{"compound": "EtSH adsorbed on bare Cu(100)", "system": "coverage 0.99 per nm², intact", "method": "rev-vdW-DF2", "shortest bond from adsorbate S to surface Cu [Å]": 2.30}